When trigonal InAl₂AsP₂ (P3m1) is calculated with PBEsol, the volume is 22.8 Å³/atom.
We ran PBEsol on TiMoSi4 (F222) and found that its volume is 13.5 Å³/atom.
When CoCuSn2 (P-3m1) is calculated with HSE06, the volume is 17.6 Å³/atom.
We ran MACE-MPA-0 (machine-learned potential) on rhombohedral Li₂TaNbSe₆ (R3) and found that its volume is 22.7 Å³/atom.
When orthorhombic La₃Y₃Zn₃AlGa₂ (Imm2) is calculated with r2SCAN, the volume is 25.0 Å³/atom.
When cubic LiAg₃TiS₄ (P4̄3m) is calculated with r2SCAN, the volume is 23.2 Å³/atom.
When orthorhombic Mg₂MnRuAl₂ (Cmmm) is calculated with N12, the volume is 17.8 Å³/atom.
When tetragonal Cu₂MgSnSe₄ (I4̄2m) is calculated with PET-OMAD-S+D3(BJ) (machine-learned potential), the volume is 22.8 Å³/atom.